Simulation summary

When FeTaTeSe2 (space group Pm) is calculated with rVV10 (remark: not the ground state), the FeTaTe3–FeTaSe3 mixing energy (P21/m endmembers as reference) is 7.097 meV/atom and the VRH Poisson's ratio is 0.269.